First-principles data

Calculations on As2SeZn4 (R3m) with r2SCAN+rVV10 yield a net magnetization of 0.00 μB/atom.
Calculations on CoF6Sb (P-1) with r2SCAN+U+rVV10 (remark: the magnetic order is undecided) yield a net magnetization of 0.09 μB/atom.
With r2SCAN+rVV10, we obtain for AuAl2TiS5 (C2/m) (remark: the magnetic order is undecided) a net magnetization of 0.11 μB/atom.
With r2SCAN+U, we obtain for NaNi5O15Sr5 (C2) a net magnetization of 0.00 μB/atom.
With r2SCAN, we obtain for AlO5ScTi (Pnnm) a net magnetization of 0.00 μB/atom.
With r2SCAN+U, we obtain for CuNa7O24Os4Ta4 (R3) a net magnetization of 0.00 μB/atom.
With r2SCAN, we obtain for Ag2CaS4W (P-1) a net magnetization of 0.00 μB/atom.
With r2SCAN, we obtain for BIrMn3 (Pm-3m) a net magnetization of 0.00 μB/atom.